## CdZn2S3 (C2221), (310) surface
r2SCAN results
valence band maximum below the vacuum level: 6.3 eV

## Nb5Rh3 (P6_3/mcm)
r2SCAN results
formation energy per atom: -0.2 eV per atom

## (110) Ga2Te3 surface (Cc)
r2SCAN+rVV10 results
remark: may be polar
specific surface energy: 0.5 J/m²

## MnRh36Sn23 (R3), no spin
r2SCAN results
atomic volume: 18 Å³/atom

## Sc2SbS (R-3m)
r2SCAN+rVV10 results
K0: 86 GPa

## La3SbO (Pm-3m)
r2SCAN+rVV10 results
net magnetic moment μ: 0.0 μB per atom

## (01-12) Nb3W5 surface (R-3m)
r2SCAN results
specific surface energy: 3.0 J/m²

## Mg3Se2S (Cc)
r2SCAN+rVV10 results
K0: 54 GPa

## Ti7W8 (P4_2/mnm)
revTPSS results
atomic volume: 16 Å³/atom

## Sr3Ga2O6 (P2_1)
HSE06+D3 results
formation energy per atom: -2.5 eV per atom

## Sr23Hf4OsO32 (Cmmm)
r2SCAN results
atomic volume: 17 Å³/atom

## Sc2MgO (R-3m), (10-14) surface
PBEsol results
specific surface energy: 1.1 J/m²

## Gd3YO6 (R-3)
r2SCAN+rVV10 results
Wulff shape elongation: 1
flatness of the equilibrium crystal shape: 1.01
percentage area of the main crystallographic form in the equilibrium habit: 23 %
area-weighted mean surface energy from the Wulff construction: 1.46 J/m²
formation energy ΔEf for a 5 nm crystallite: -3.616 eV per atom
equilibrium morphology sphericity: 0.943

## Mg2HfZr2 (I4/mmm)
r2SCAN results
theoretical density: 5.99 g/cm3
ΔE vs. competing phases: -3 meV per atom
cohesive energy Ec: 4.26 eV per atom
N(EF): 0.69 per eV per atom

## PbZn2GeN4 (Pmn2_1)
HSE06 results
calculated direct band gap: 1.02 eV

## (102) Ag2ZnGeSe4 surface (I-4)
r2SCAN+rVV10 results
specific surface energy: 0.5 J/m²